crystal & symmetry & method & result \\
\hline
Ca2Ni2Ir & C2/c & DFT-r2SCAN & ⟨q_Bader⟩(Ca) 1.33 e; ⟨q_Bader⟩(Ni) -0.61 e; ⟨q_Bader⟩(Ir) -1.44 e \\
tetragonal YScRuPt & P4mm & DFT-r2SCAN & ε_2^inter(3 eV) 11; ε_2^inter(5 eV) 10 \\
orthorhombic Ce3Sn5 & Cmcm & DFT-r2SCAN & occupation n_5p per Sn atom 2.6; mean energy of the filled tin 5p states measured from the Fermi level -2.71 eV \\
trigonal La2Ni4InGa & P-3m1 & DFT-r2SCAN & CIELAB lightness 79; a* value -1; b* 8; CIELAB chroma 8 \\
trigonal Sc3PdCu8 & P3m1 & DFT-r2SCAN & occupation n_3d per Sc atom 1.9; mean energy of the filled scandium 3d states measured from the Fermi level -2.24 eV; occupation n_4d per Pd atom 9.4; mean energy of the filled palladium 4d states measured from the Fermi level -3.00 eV; occupation n_3d per Cu atom 9.7; mean energy of the filled copper 3d states measured from the Fermi level -3.31 eV \\
cubic Fr2RbAsCl6 & Fm-3m & r2SCAN+rVV10 & electron DOS effective mass 1.8 m0; effective density of states at the conduction band edge at 300 K 6.2e+19 cm⁻³; gap to the next-higher conduction band 0.35 eV; hole effective mass 1.6 m0; valence band DOS mass 3.6 m0; valence band effective density of states N_v at 300 K 1.7e+20 cm⁻³ \\
monoclinic EuCrF5 & P2_1/c & r2SCAN+U & formation energy per atom -3.53 eV per atom \\
monoclinic Y5HfP6 & C2/m & DFT-r2SCAN & average volume of yttrium atoms by Bader partitioning 14.8 Å^3; average volume of hafnium atoms by Bader partitioning 14.0 Å^3; average volume of phosphorus atoms by Bader partitioning 29.0 Å^3 \\
rhombohedral Li8Hg3 & R-3m & DFT-r2SCAN & CIELAB lightness 96; a* value -1; b* 2; CIELAB chroma 3 \\
tetragonal BiInNbO6 & P4_2nm & DFT-r2SCAN & ε_2^inter(3 eV) 3.5; ε_2^inter(5 eV) 7.8 \\
triclinic TlTiHF6 & P1 & DFT-r2SCAN & cell volume per atom 14.8 Å^3/atom \\
hexagonal LaMgIn & P-62m & DFT-r2SCAN & bulk modulus B_0 49 GPa \\